Simulation summary

HSE run on (0 1 0) BaIn4Sb2 surface (C2/m), 12.7 Å film finished: calculated bandgap = 0.00 eV
HSE run on (0 1 0) alpha-HfSb2 surface, 18.7 Å film finished: calculated bandgap = 0.00 eV
HSE run on ordered AgCNTe0.25S0.75 (Pm) finished: calculated bandgap = 2.86 eV
r²SCAN+rVV10 run on (1 0 1) Y4ScAg5 surface (P4/mmm), 10.3 Å film finished: calculated bandgap = 0.00 eV
HISS run on (11-20) CrV2MoN4 surface (P3m1), 6.8 Å film finished: calculated bandgap = 0.00 eV
sX-LDA run on BaZrN2, slab model of the (100) surface, about 10 Å thick finished: calculated bandgap = 1.70 eV
HSE run on PdCu3 (I4/mmm) finished: calculated bandgap = 0.00 eV [lab value: PdCu3 (Fm-3m): band gap = 0 eV (a metal, no gap)]
GGA-PBEsol run on ordered Mg0.5Zn0.5Pd (P4/mmm) finished: calculated bandgap = 0.00 eV
LDA run on RbYTlInI6 (R3) finished: calculated bandgap = 2.18 eV
EV93 run on Zr4CuGa (P4/mcc) finished: calculated bandgap = 0.00 eV
r²SCAN run on (0 1 0) Ca3Ir2Ge4 surface (C2/m), 8.6 Å film finished: calculated bandgap = 0.00 eV
PBEsol+D3(BJ) run on Zn2AlNO2 (Cmc21) finished: calculated bandgap = 1.74 eV
HSE run on L12 CrPt3 (Pm-3m), (311) surface, 4.7 Å film finished: calculated bandgap = 0.00 eV
HSEsol run on Ti2Nb2CN3 (C2/m) finished: calculated bandgap = 0.00 eV
HISS run on CsSrBiBr6 (P312), (11-20) surface, 15.3 Å film finished: calculated bandgap = 4.21 eV
GGA-PBEsol run on SrWF6 (C2) finished: calculated bandgap = 0.00 eV